DFT results

Within r²SCAN+U, Mg14CoFeO16 [P4/mmm] is found to have a Mg–O nearest-neighbor distance of 2.06 Å, a Co–O nearest-neighbor distance of 2.10 Å and a Fe–O nearest-neighbor distance of 2.10 Å.
Ti2Ta4W3 [P-3m1] was studied in r²SCAN, where its Ti–Ta nearest-neighbor distance equals 2.77 Å, its Ti–W nearest-neighbor distance equals 2.77 Å and its Ta–W nearest-neighbor distance equals 2.79 Å.
Within r²SCAN, CaMgAu4Sn2 [R-3m] is found to have a Mg–Au nearest-neighbor distance of 2.77 Å, an Au–Sn nearest-neighbor distance of 2.80 Å and a Ca–Au nearest-neighbor distance of 3.14 Å.
Zr2Pd2SnGe [Pm] was studied in r²SCAN, where its Zr–Pd nearest-neighbor distance equals 2.63 Å, its Pd–Ge nearest-neighbor distance equals 2.65 Å and its Pd–Sn nearest-neighbor distance equals 2.71 Å.
Within r²SCAN+U, Ni2Mn3W(PO4)6 [P1] is found to have a P–O nearest-neighbor distance of 1.49 Å, a W–O nearest-neighbor distance of 1.84 Å, a Mn–O nearest-neighbor distance of 1.86 Å and a Ni–O nearest-neighbor distance of 2.01 Å.
ZrNiCu4 [F-43m] was studied in r²SCAN, where its first-neighbor distance r(Cu–Cu) equals 2.38 Å, its Ni–Cu nearest-neighbor distance equals 2.81 Å and its Zr–Cu nearest-neighbor distance equals 2.81 Å.
Within r²SCAN, SrZn13 [Fm-3c] is found to have a first-neighbor distance r(Zn–Zn) of 2.54 Å and a Sr–Zn nearest-neighbor distance of 3.52 Å.
Within r²SCAN, NaHoSiO4 [Pnma] is found to have a Si–O nearest-neighbor distance of 1.61 Å, a Ho–O nearest-neighbor distance of 2.20 Å and a Na–O nearest-neighbor distance of 2.37 Å.
Co3AsO8 [C2/m] was studied in r²SCAN+U, where its As–O nearest-neighbor distance equals 1.84 Å and its Co–O nearest-neighbor distance equals 1.85 Å.
RaCuAmO2(BO3) [P4bm] was studied in r²SCAN+U, where its B–O nearest-neighbor distance equals 1.38 Å, its Cu–O nearest-neighbor distance equals 1.96 Å, its Am–O nearest-neighbor distance equals 2.47 Å and its Ra–O nearest-neighbor distance equals 2.82 Å.
Pb2B5O9Br [Pnn2] was studied in r²SCAN, where its B–O nearest-neighbor distance equals 1.35 Å, its Pb–O nearest-neighbor distance equals 2.49 Å and its Pb–Br nearest-neighbor distance equals 3.03 Å.
Ag2Au2Ge [C2/m] was studied in r²SCAN, where its Au–Ge nearest-neighbor distance equals 2.65 Å, its Ag–Ge nearest-neighbor distance equals 2.79 Å and its Ag–Au nearest-neighbor distance equals 2.83 Å.
CsRh2As2 [I4/mmm] was studied in r²SCAN, where its Rh–As nearest-neighbor distance equals 2.42 Å and its Cs–As nearest-neighbor distance equals 3.69 Å.
Y5Ir2Ga [I4/mcm] was studied in r²SCAN, where its Y–Ir nearest-neighbor distance equals 2.85 Å and its Y–Ga nearest-neighbor distance equals 3.24 Å.
Within r²SCAN, Rh5IrB4 [C2/m] is found to have a Rh–B nearest-neighbor distance of 2.04 Å and an Ir–B nearest-neighbor distance of 2.22 Å.
CaIrPtSi2 [P4/nmm] was studied in r²SCAN, where its Ir–Si nearest-neighbor distance equals 2.41 Å, its Pt–Si nearest-neighbor distance equals 2.43 Å and its Ca–Pt nearest-neighbor distance equals 3.15 Å.
Mg5Pt4Au [P4/mmm] was studied in r²SCAN, where its Mg–Pt nearest-neighbor distance equals 2.71 Å and its Mg–Au nearest-neighbor distance equals 2.85 Å.
CuSbF5 [C2/c] was studied in r²SCAN+U+rVV10, where its Cu–F nearest-neighbor distance equals 1.90 Å and its Sb–F nearest-neighbor distance equals 1.96 Å.
Within r²SCAN, Ti10AuSb5 [I422] is found to have an Au–Sb nearest-neighbor distance of 2.66 Å, a first-neighbor distance r(Ti–Ti) of 2.66 Å and a Ti–Sb nearest-neighbor distance of 2.77 Å.
Within r²SCAN+rVV10, Cs6O2Te [P31m] is found to have a Cs–O nearest-neighbor distance of 2.83 Å and a Cs–Te nearest-neighbor distance of 3.90 Å.
Within r²SCAN, Sr5Ge2Si [I4/mcm] is found to have a first-neighbor distance r(Ge–Ge) of 2.60 Å, a Sr–Ge nearest-neighbor distance of 3.25 Å and a Sr–Si nearest-neighbor distance of 3.46 Å.
Within r²SCAN+rVV10, CsSbCl6 [C2/c] is found to have a Sb–Cl nearest-neighbor distance of 2.39 Å and a Cs–Cl nearest-neighbor distance of 3.58 Å.
Sc3Co8Ge [R3m] was studied in r²SCAN, where its first-neighbor distance r(Co–Co) equals 2.39 Å, its Co–Ge nearest-neighbor distance equals 2.76 Å and its Sc–Co nearest-neighbor distance equals 2.76 Å.
Within r²SCAN, PtSnP [P21/c] is found to have a Pt–P nearest-neighbor distance of 2.40 Å and a Sn–P nearest-neighbor distance of 2.57 Å.
Ba3Pd2In3 [Cmcm] was studied in r²SCAN, where its Pd–In nearest-neighbor distance equals 2.78 Å, its Ba–In nearest-neighbor distance equals 3.41 Å and its Ba–Pd nearest-neighbor distance equals 3.44 Å.
K3LiAuO4 [C2/c] was studied in r²SCAN, where its Li–O nearest-neighbor distance equals 1.91 Å, its Au–O nearest-neighbor distance equals 1.98 Å and its K–O nearest-neighbor distance equals 2.68 Å.
Within r²SCAN+rVV10, RbMnP2S7 [C2] is found to have a P–S nearest-neighbor distance of 2.00 Å, a Mn–S nearest-neighbor distance of 2.36 Å and a Rb–S nearest-neighbor distance of 3.38 Å.
GaPO3Se [P1] was studied in r²SCAN, where its P–O nearest-neighbor distance equals 1.53 Å, its Ga–O nearest-neighbor distance equals 1.84 Å and its P–Se nearest-neighbor distance equals 2.21 Å.
Cu2InRuO6 [P-1] was studied in r²SCAN, where its Ru–O nearest-neighbor distance equals 1.86 Å, its Cu–O nearest-neighbor distance equals 1.88 Å and its In–O nearest-neighbor distance equals 2.12 Å.
VMoP2 [Pmc21] was studied in r²SCAN, where its V–P nearest-neighbor distance equals 2.37 Å and its Mo–P nearest-neighbor distance equals 2.41 Å.
Within r²SCAN, PaZrN3 [C2/m] is found to have a Zr–N nearest-neighbor distance of 2.12 Å and a Pa–N nearest-neighbor distance of 2.23 Å.
Within r²SCAN, Y2Au [Pnma] is found to have an Y–Au nearest-neighbor distance of 2.88 Å.